Calculated properties

When Co at the Σ5 (001) twist grain boundary in fcc Rh (substituting for Rh 1.1 Å from the boundary plane, one solute atom per 0.72 nm²) is calculated with r2SCAN (remark: this method missed its lab check), the segregation energy from a substitutional site in bulk Rh (negative if bound) is -0.12 eV.

We ran r2SCAN on nickel at the coincidence-lattice interface between Rh(111) and the N-terminated (000-1) face of wurtzite-structure AlN (on the highest-compression Rh site, 1 solute per 0.75 nm², 4:3 surface-cell ratio, 30° in-plane rotation, AlN under -0.1% and -0.1% strain) (remark: not checked against measurements; an idealized interface, with no sites tried inside the AlN) and found that its segregation energy from a substitutional site in bulk Rh (negative if bound) is -0.21 eV.

We ran r2SCAN+rVV10 on Co at the coincidence interface of Rh(111) with two sheets of graphene (substituting on the most compressed Rh site, one solute atom per 0.81 nm², matched at 13:16 surface cells, rotated by 13.9°, graphene strained by -1.6% and -1.6%) (remark: not checked against measurements; an idealized interface, with no sites tried inside the graphene) and found that its segregation energy from a substitutional site in bulk Rh (negative if bound) is -0.28 eV.

We ran r2SCAN on chromium at the coincidence-lattice interface of rhodium (111) with the (0001) face of β-phase Si3N4 (area per solute 1.56 nm², supercell with 25:3 surface cells, rotation angle 30°, in-plane strains in Si3N4 of 2% and 2%) (remark: not checked against measurements; an idealized interface, with no sites tried inside the Si3N4) and found that its segregation energy from a substitutional site in bulk Rh (negative if bound) (most stable site) is -0.39 eV.

When Ni at the Rh(111)‖3C-SiC(111) coincidence interface, SiC being Si-terminated (on the highest-compression Rh site, 1 solute per 0.75 nm², 4:3 surface-cell ratio, 30° in-plane rotation, SiC under 0.7% and 0.7% strain) is calculated with r2SCAN (remark: not checked against measurements; an idealized interface, with no sites tried inside the SiC), the segregation energy from a substitutional site in bulk Rh (negative if bound) is -0.11 eV.

When the Rh(111)/bcc Ta(110) CSL heterointerface containing Mo (most open Rh lattice site, one substitutional solute per 0.75 nm² of interface, 6:5 surface-cell coincidence, 19.5° rotation between lattices, Ta strain -0.4% / -2.4%) is calculated with r2SCAN (remark: not checked against measurements; an idealized interface, with no sites tried inside the Ta), the segregation energy from a substitutional site in bulk Rh (negative if bound) is 0.94 eV.